Crystal	Space group	Case	Theory	Average DOS within approximately ±0.4 eV of the Fermi level [states/eV per atom]
AuRhNb₆	Pm-3, #200	Zr_Nb, substituted fraction x = 1/24	r²SCAN	0.934
tetragonal Mo₅Si₃	-	-	PBEsol	0.648